Computed values

single Cd atom on suspended single-layer 1T-HfSe2 with one V_Se in the top face, relaxed adsorption geometry, approach from above, periodic sheet of 47 atoms by HSE06+rVV10 on r²SCAN+rVV10 geometries -> ε_HOMO relative to E_vac on the atom's side -4.81 eV, LUMO energy referenced to vacuum at the atom-bearing face -4.54 eV
monoclinic HfO2 in P21/c, vacancy of Hf next to interstitial H, net spin 0 μB at charge -1 and 1 μB at charge -2, in a metastable form at charge -2 by HISS (remark: a lower electronic state was found; one charge is never the lowest (negative U); one vibration describes it poorly; such values missed their lab check) -> Huang–Rhys factor for lattice relaxation after the charge-state change -2 → -1, evaluated in charge state -1 40, effective phonon frequency ħΩ for charge state -1 in the -1/-2 configuration coordinate diagram 99 meV, effective phonon frequency ħΩ for charge state -2 in the -1/-2 configuration coordinate diagram 33 meV
ZrSiO4 in I41/amd, La on Zr's site, net spin 1 μB at charge 0 and 0 μB at charge -1 by r2SCAN (remark: depends on the cell's size; less sure for a partly filled level; this method missed its lab check) -> ε(0/−1) − Ev 0.10 eV, Ec − ε(0/−1) 5.14 eV
amorphous indium zinc oxide with an atomic In:Zn ratio of 1:5, 13 non-hydroxyl O atoms (those within 4 Å of the defect) at interstitial H (charge +1; as a hydroxyl; nearest metals Zn at 2.3 Å, Zn at 2.4 Å, Zn at 2.8 Å, Zn at 2.8 Å and Zn at 2.8 Å) by r2SCAN (remark: not checked against measurements; a learned potential made the glass; without the cell's charged background, about 0.2 eV higher per unit of positive charge) -> mean initial-state O 1s core-level shift (CLS) in binding energy vs. the same atoms without the defect 0.08 eV
m-zirconium(IV) oxide, Nb_Zr–Si_Zr pair, charge 0, spin 1/2, about C1 symmetry, nucleus: Zr with 7 O at 2.03 to 2.36 Å, 3.5 Å from the atom with the most spin by HSE06 (remark: hardly checked against measurements for such a metal; the isotropic part lacks core polarization) -> ⁹¹Zr dipolar hyperfine term T (A∥ = a_iso + 2T) -0.56 MHz
amorphous SiO2 containing 1.4 free OH per nm², reaction Si(HCOO)* + HCOOH(g) → Si(HCOO)2* + H* (on O) at a top Si atom (originally bonded to 4 O), periodic surface cell, 1.45 nm² in area by ωB97M-V//r²SCAN+rVV10 (remark: not checked against measurements; a state may be metastable; another Si also takes a fifth neighbour, which the equation doesn't show; one patch of a glass that a learned potential made; the site is in a strained three-membered ring; the surface is metastable, as it has a lower form) -> reaction energy of the ligand's uptake -0.60 eV
second transition state in the aqueous cleavage of the Si-O bond of Si(OH)3-OB(OH)3⁻ (a cluster model of borosilicate glass) by H2PO4⁻, 3 further explicit waters, etchant at 1 mol/L, associative path; at this point: Si-O breaks by ωB97M-V/SMD//B3LYP-D4 (remark: continuum solvation is poor at so high a charge) -> Wiberg bond index of the Si–O bond to the leaving group 0.21, central Si atomic charge (IAO) 1.88 e, intrinsic atomic orbital (IAO) charge of the departing oxygen -0.76 e
amorphous indium zinc oxide with an atomic In:Zn ratio of 5:1, Zn atom (neighbours O at 1.96, 2.03, 2.12 and 2.34 Å; H at 1.72 Å; nearest metal Zn at 2.85 Å; 1.72 Å from the defect) at an O vacancy holding two H (charge 0; as two H on metals; the missing O was bonded to 2 In and 1 Zn; nearest metals Zn at 1.9 Å, In at 2.2 Å, In at 2.4 Å, Zn at 3.2 Å and In at 3.4 Å) by r²SCAN ΔSCF (remark: not checked against measurements; a learned potential made the glass; the structure isn't a minimum in HSE06) -> Zn 2p core-level binding energy shift relative to the Zn average in the defect-free film 0.53 eV
Si3N4/Si(001) stack, N atom (bonded to 3 Si at 1.73 to 1.74 Å; 2.8 Å from the defect's centre; 3.7 Å into the amorphous Si3N4 from the other interface) at an N vacancy (charge 0; spin moment 1 μB; 4.3 Å into the amorphous Si3N4 from the interface) in a stack by r²SCAN ΔSCF on HSE06 geometries (remark: atoms' shifts narrowly missed their lab check; one small model of the interface; the mean of any spin-split line) -> N 1s chemical shift from the average binding energy in the bulk-like region of the amorphous Si3N4 in the absence of the defect 0.10 eV
otherwise hydrogen-terminated diamond(110), reaction H(g) + NH2* → NH* + H2(g) (abstraction by a radical) at a surface C atom, neighbouring C atom carrying H, lateral cell area 1.07 nm² by r²SCAN+rVV10 (remark: this method missed its lab check on barriers) -> activation energy from the adsorbed state 0.10 eV, transition-state energy relative to the separated reactants -0.09 eV, Ea,rev (from adsorbed products) 0.52 eV, overall energy barrier including desorption (largest rise from any state to a later one) 0.10 eV
crystalline GaSb (F-43m) containing 6.25 Se_Sb impurities per hundred Sb sites (1.1×10²¹ cm⁻³), neutral dopant repeated periodically, cell clamped at the dopant-free r2SCAN+rVV10 lattice, SO coupling ignored by TASK on r²SCAN geometries (remark: not checked against measurements) -> dopant-induced shift of the lowest CBM sublevel -0.391 eV, Bloch spectral weight of the lowest-lying level of the split CB edge 86 %, change in energy on doping of the second-lowest level arising from the conduction band edge splitting 0.951 eV, spectral weight of the second-lowest CBM-derived level 10 %
TaC in Fm-3m, Cd on C's site by PBEsol on r²SCAN geometries (remark: not checked against measurements) -> solution energy of Cd relative to bulk Cd and diamond 7.20 eV
H-covered Ge(111) with one adatom bound to each topmost Ge, etch step (*Ge)SiCl3 + HF(g) + H2O(g) → *GeH + H2O(g) + SiCl3F(g) (HF breaking the last Si-Ge back bond, with H2O as the proton's relay), simulation box with 1.25 nm² in-plane area by r²SCAN+rVV10 -> length of the newly formed Ge–H bond in the product 1.54 Å
gaseous RuBr4, name: ruthenium tetrabromide by G0W0@ωB97X-D3(BJ)//ωB97X-D3(BJ) (remark: not checked against measurements) -> binding energy of occupied level 7, counted from the highest, with levels of like energy grouped 24.3 eV, binding energy of occupied level 8, counted from the highest, with levels of like energy grouped 24.5 eV
V_C near the interface in SiO2/4H-SiC model 3, with SiO2 on both polar faces, 3.2 Å into 4H-SiC from interface 2 (C face, (000-1), 4H-SiC/SiO2), site bonded to 4 Si by HSE06 (remark: one site in one model; includes a wider rearrangement of the stack; the carrier is trapped on other atoms nearby; involves a charge that breaks a bond of the interface's own; this method missed its lab check; includes rebonding) -> configuration coordinate displacement ΔQ for the 0/-2 transition 9.6 amu^½ Å
grain-boundary diffusion of F along the Σ11 (113)[1-10] symmetric tilt boundary of fcc Ir by r2SCAN (remark: this method missed its lab check) -> migration energy of the substitutional fluorine–iridium vacancy complex along [1-10] 2.18 eV, migration energy of the substitutional fluorine–iridium vacancy complex along [33-2] 2.93 eV, F interstitial migration barrier along [1-10] 0.68 eV, F interstitial migration barrier along [33-2] 1.50 eV